First-principles data

an O vacancy with added F near the interface of SiO2 on Si(001) (model 2), 0.8 Å into the Si from interface 1 by hybrid DFT (HSE06) (remark: one site in one model; not checked against measurements) → passivation reaction energy (negative if exothermic) exchanging atoms with F2 molecules (Fermi level at mid-gap of Si) -3.17 eV, passivation reaction energy (negative if exothermic) from HF, releasing 1/2 H2 (Fermi level at mid-gap of Si) -0.27 eV
F at an S vacancy near the interface of hexagonal BN with monolayer MoS2, defect depth 1.5 Å from interface 1, host monolayer MoS2 by HSE06+D3(BJ) (remark: one site in one model; the defect moves or rebonds away from this site; includes a wider rearrangement of the stack; not checked against measurements) → passivation reaction energy (negative if exothermic) exchanging atoms with F2 molecules (Fermi level at mid-gap of monolayer MoS2) -3.66 eV, passivation reaction energy (negative if exothermic) from HF, releasing 1/2 H2 (Fermi level at mid-gap of monolayer MoS2) -0.75 eV
O vacancy with added F near the amorphous La2O3/amorphous HfO2 interface, 0.5 Å from interface 1 on the amorphous HfO2 side by hybrid DFT (HSE06) (remark: one site in one model; a lower structure may be missing; not checked against measurements) → passivation reaction energy (negative if exothermic) exchanging atoms with F2 molecules (Fermi level at mid-gap of amorphous La2O3) -4.77 eV, passivation reaction energy (negative if exothermic) from HF, releasing 1/2 H2 (Fermi level at mid-gap of amorphous La2O3) -1.86 eV
V_O with 2 added F near the a-ZrO2/a-Al2O3 interface, 0.1 Å from interface 1 on the amorphous Al2O3 side by hybrid DFT (HSE06) (remark: one site in one model; the defect moves or rebonds away from this site; a lower structure may be missing; its depth differs with its charge; not checked against measurements) → passivation reaction energy (negative if exothermic) exchanging atoms with F2 molecules (Fermi level at mid-gap of amorphous ZrO2) -5.78 eV, passivation reaction energy (negative if exothermic) from 2 HF, releasing H2 (Fermi level at mid-gap of amorphous ZrO2) 0.03 eV
indium dangling bond with two As neighbours and one O neighbour plus an added F atom, near an Al2O3/InAs(001) (In-terminated) interface, interface 2: InAs(001)/Al2O3, lower InAs face, cation termination, 0.5 Å into InAs by DFT (r2SCAN) (remark: one site in one model; a nearby site is lower; a lower state of another sort isn't counted; the site was built around H, so may be tight; a lower structure may be missing; the passivant also bonds to other atoms; includes a wider rearrangement of the stack; not checked against measurements) → passivation reaction energy (negative if exothermic) exchanging atoms with F2 molecules (Fermi level at mid-gap of InAs) -3.36 eV, passivation reaction energy (negative if exothermic) from HF, releasing 1/2 H2 (Fermi level at mid-gap of InAs) -0.54 eV
V_O–2F complex near the o-Hf0.5Zr0.5O2(100)/a-SiO2 interface, 5.7 Å from interface 1 on the amorphous SiO2 side by hybrid DFT (HSE06) (remark: one site in one model; includes a wider rearrangement of the stack; not checked against measurements) → passivation reaction energy (negative if exothermic) exchanging atoms with F2 molecules (Fermi level at mid-gap of orthorhombic Hf0.5Zr0.5O2) -8.95 eV, passivation reaction energy (negative if exothermic) from 2 HF, releasing H2 (Fermi level at mid-gap of orthorhombic Hf0.5Zr0.5O2) -3.14 eV
V_O + 2 F near the amorphous HfO2/amorphous SiO2 interface, model 2, 0.3 Å from interface 1 on the amorphous HfO2 side by DFT (r2SCAN) (remark: one site in one model; a lower structure may be missing; not checked against measurements) → passivation reaction energy (negative if exothermic) exchanging atoms with F2 molecules (Fermi level at mid-gap of amorphous HfO2) -8.92 eV, passivation reaction energy (negative if exothermic) from 2 HF, releasing H2 (Fermi level at mid-gap of amorphous HfO2) -3.28 eV
N_O with added F near the a-SiO2/a-InGaZnO4 interface, 1.3 Å from interface 1 on the amorphous InGaZnO4 side by HISS (remark: one site in one model; includes a wider rearrangement of the stack; a lower state of another sort isn't counted; an unsure charge correction; its depth differs with its charge; not checked against measurements) → passivation reaction energy (negative if exothermic) exchanging atoms with F2 molecules (Fermi level at mid-gap of amorphous InGaZnO4) -3.46 eV, passivation reaction energy (negative if exothermic) from HF, releasing 1/2 H2 (Fermi level at mid-gap of amorphous InGaZnO4) -0.42 eV
N_2O≡Si• dangling bond with added F, near the Si2N2O/Si(001) interface, 3.5 Å from interface 1 on the amorphous Si2N2O side by DFT (r2SCAN) (remark: one site in one model; the site was built around H, so may be tight; a lower structure may be missing; not checked against measurements) → passivation reaction energy (negative if exothermic) exchanging atoms with F2 molecules (Fermi level at mid-gap of Si) -5.90 eV, passivation reaction energy (negative if exothermic) from HF, releasing 1/2 H2 (Fermi level at mid-gap of Si) -3.08 eV
complex of one oxygen vacancy and 2 fluorine atoms near the interface of Al2O3 on Al0.25Ga0.75N(0001), amorphous Al2O3 on Al0.25Ga0.75N(0001) (Ga face), interface no. 1, 0.8 Å from the interface into the Al2O3 by hybrid DFT (HSE06) (remark: one site in one model; a nearby site is lower; a lower state of another sort isn't counted; a lower structure may be missing; not checked against measurements) → passivation reaction energy (negative if exothermic) exchanging atoms with F2 molecules (Fermi level at mid-gap of Al0.25Ga0.75N) -7.40 eV, passivation reaction energy (negative if exothermic) from 2 HF, releasing H2 (Fermi level at mid-gap of Al0.25Ga0.75N) -1.59 eV
O-vacancy–2F complex near the interface of an amorphous HfO2 overlayer on monolayer MoS2, 1.1 Å from interface 1 on the amorphous HfO2 side by r2SCAN+rVV10 (remark: one site in one model; the defect moves or rebonds away from this site; a lower structure may be missing; not checked against measurements) → passivation reaction energy (negative if exothermic) exchanging atoms with F2 molecules (Fermi level at mid-gap of monolayer MoS2) -6.89 eV, passivation reaction energy (negative if exothermic) from 2 HF, releasing H2 (Fermi level at mid-gap of monolayer MoS2) -1.26 eV
a C dangling bond (backed by three Si, a C adatom over a second-layer C) with added F near the interface of SiO2 on the polar faces of 4H-SiC (model 2), 0.4 Å into the amorphous SiO2 from interface 1, the Si face, (0001), of 4H-SiC against SiO2 by hybrid DFT (HSE06) (remark: one site in one model; the site was built around H, so may be tight; a lower structure may be missing; not checked against measurements) → passivation reaction energy (negative if exothermic) exchanging atoms with F2 molecules (Fermi level at mid-gap of 4H-SiC) -3.04 eV, passivation reaction energy (negative if exothermic) from HF, releasing 1/2 H2 (Fermi level at mid-gap of 4H-SiC) -0.14 eV
O vacancy with added F near the amorphous HfO2/amorphous InGaZnO4 interface, 2.0 Å from interface 2 on the amorphous InGaZnO4 side by hybrid DFT (HSE06) (remark: one site in one model; a nearby site is lower; a lower state of another sort isn't counted; a lower structure may be missing; not checked against measurements) → passivation reaction energy (negative if exothermic) exchanging atoms with F2 molecules (Fermi level at mid-gap of amorphous InGaZnO4) -2.50 eV, passivation reaction energy (negative if exothermic) from HF, releasing 1/2 H2 (Fermi level at mid-gap of amorphous InGaZnO4) 0.40 eV
oxygen vacancy with an added fluorine atom near the interface of Al2O3 deposited on In0.5Ga0.5As(110), interface 1: top In0.5Ga0.5As(110) face/a-Al2O3, site 0.3 Å into the Al2O3 by DFT (r2SCAN) (remark: one site in one model; includes a wider rearrangement of the stack; not checked against measurements) → passivation reaction energy (negative if exothermic) exchanging atoms with F2 molecules (Fermi level at mid-gap of In0.5Ga0.5As) -3.62 eV, passivation reaction energy (negative if exothermic) from HF, releasing 1/2 H2 (Fermi level at mid-gap of In0.5Ga0.5As) -0.80 eV
an O vacancy with added F near the interface of amorphous Al2O3 on monolayer WSe2, 1.7 Å into the amorphous Al2O3 from interface 1 by r2SCAN+rVV10 (remark: one site in one model; not checked against measurements) → passivation reaction energy (negative if exothermic) exchanging atoms with F2 molecules (Fermi level at mid-gap of monolayer WSe2) -5.42 eV, passivation reaction energy (negative if exothermic) from HF, releasing 1/2 H2 (Fermi level at mid-gap of monolayer WSe2) -2.60 eV